At the MACE-MPA-0 (machine-learned potential) level, tetragonal ordered Hf0.75Ti0.25MoN in I4mm, #107 shows a compression modulus of 271 GPa. According to DFT-r2SCAN, cubic Y6PbGeC2 in Fm-3m, #225 has a compression modulus of 85 GPa. At the PET-OMAD-S (machine-learned potential) level, monoclinic Ba2Sr4N3H3 in C2/m, #12 shows a compression modulus of 31 GPa. According to DFT-r2SCAN, Mg6STeSe4 in C2/m has a compression modulus of 65 GPa.